DFT-HSE06 predicts that a neutral Li interstitial in MgCd2SeTe2 (space group C2) (24-atom cell) has a computed widest gap near the Fermi level of 1.077 eV and a computed gap between filled and empty levels of 0.000 eV.
DFT-PBEsol predicts that a (110) film of Ag3CuAl2 (about 9 Å thick (on the ordered crystal's own axes)) has a work function of 4.53 eV.
DFT-r2SCAN predicts that a (100)-oriented surface of B2 Er1 Fe2 (space group No. 139) (film 7.1 angstroms in thickness) has a work function of 4.42 eV.
PBE0 predicts that an antimony-on-tungsten substitution (Sb<sub>W</sub>) in CaWO<sub>4</sub> (calcium tungstate) (space group No. 15) (1 in every 4 substituted) has a computed widest gap near the Fermi level of 4.689 eV, a computed gap between filled and empty levels of 0.000 eV, a net spin moment of the cell of 1 μB and a largest spin moment on one atom of 0.256 μB.
DFT-HSE06 gives a gold-on-cadmium substitution (Au<sub>Cd</sub>) in Cd1 Ge2 Y2 (space group No. 127) (1 in every 6 substituted) (remark: doubtful: it includes the strain energy of another functional's geometry) a substitution energy of -0.21 eV.
DFT (LDA) predicts that a neutral chromium-on-vanadium antisite defect (Cr<sub>V</sub>) (8-fold site) in Cr1 V4 W3 (space group No. 123) (cell size N<sub>atoms</sub> = 32) has a density of states within about 0.4 eV of the Fermi level of 0.863 states/eV per atom.
r²SCAN+D3(BJ) predicts that Mo4 Re1 S9 Te1 (space group No. 8) has a lattice constant a of 18.00 Å, a lattice constant b of 3.230 Å, a lattice constant c of 9.729 Å, a density of 5.813 g/cm³, a mean distance to the nearest neighbour of 2.411 Å and a β of the conventional cell of 94.93 °.
DFT-r2SCAN gives a (001)-oriented surface of Mo1 Pt1 Ti3 (space group No. 63) (film 6.6 angstroms in thickness) a computed band gap of 0.00 eV.
DFT-r2SCAN gives a neutral tellurium vacancy (Vac<sub>Te</sub>) (site 3 of 4) in Mo3 Te8 V1 (space group No. 25) (cell size N<sub>atoms</sub> = 24) (remark: doubtful) a density of states within about 0.4 eV of the Fermi level of 0.313 states/eV per atom, a spin polarisation near the Fermi level of -2.75 %, a net spin moment of the cell of 1.125 μB and a largest spin moment on one atom of 1.684 μB.
DFT-PBEsol predicts that PdNiGe2 (space group P21/m) has a density of states within about 0.2 eV of the Fermi level of 0.332 states/eV per atom.
MACE-MPA-0 (machine-learned potential) predicts that Ge1 Mo1 Zr1 (space group No. 62) has a volume of 17.6 Å³/atom.
SOGGA predicts that Np1 O1 Se1 (space group No. 129) (remark: doubtful: it includes the strain energy of another functional's geometry) has a formation energy of -2.06 eV/atom.
r²SCAN+D3(BJ) gives a sheet of ScOI (scandium oxyiodide) (space group No. 12) (2-layer slab) an electron effective mass of 1.17 m_e.
HISS predicts that a (100)-oriented surface of Fe2 Ge2 Y1 (space group No. 139) (film 7.9 angstroms in thickness) has a density of states within about 0.2 eV of the Fermi level of 0.253 states/eV per atom, a spin polarisation near the Fermi level of 23.67 % and a largest spin moment on one atom of 2.829 μB.
DFT (LDA) gives a neutral zirconium vacancy (V<sub>Zr</sub>) in Al1 Sc1 Ti1 Zr1 (space group No. 129) (cell size N<sub>atoms</sub> = 32) a density of states within about 0.4 eV of the Fermi level of 1.168 states/eV per atom.
PBEsol+DMFT predicts that Fe3 Pd1 Ti4 (space group No. 123) has a largest lasting moment of a d shell in the paramagnet of 0.478 μB and a largest instantaneous moment of a d shell of 1.798 μB.
DFT (LDA) gives Hf2 S3 Se3 Sn1 (space group No. 156) a computed gap between filled and empty levels of 0.105 eV.
DFT-HSE06 gives Lu<sub>3</sub>Al<sub>5</sub>O<sub>12</sub> (LuAG) (space group No. 230) a computed widest gap near the Fermi level of 6.637 eV and a computed gap between filled and empty levels of 6.637 eV. In the lab, it shows a band gap of 7.0 eV (garnet).
DFT-r2SCAN gives a (110)-oriented surface of Al4 Ir3 Pt1 (space group No. 123) (film 6.2 angstroms in thickness) a work function of 5.01 eV.
PET-MAD-S 1.6 (machine-learned potential) gives a (11-20)-oriented surface of C1 Ge1 Si8 (space group No. 160) (film 7.4 angstroms in thickness) a surface energy of 1.24 J/m2.
AM05 predicts that a (001)-oriented surface of Ni1 Pd1 Y4 (space group No. 15) (film 10.2 angstroms in thickness) has a work function of 2.21 eV.
DFT-r2SCAN gives Ag2 Mg4 Pd1 (space group No. 166) a lattice constant a of 4.584 Å and a lattice constant c of 22.05 Å.
DFT-HSE06 gives a neutral scandium-on-palladium antisite defect (Sc<sub>Pd</sub>) in Ga5 Pd1 Sc1 (space group No. 123) (28-atom host supercell, chemical potentials taken from the elemental phases) (remark: doubtful: it includes the strain energy of another functional's geometry) a formation energy of 2.53 eV.
DFT-r2SCAN gives a (110)-oriented surface of Al2 Co1 Fe1 (space group No. 225) (film 6.0 angstroms in thickness) a magnetic moment of 0.73 μB/atom.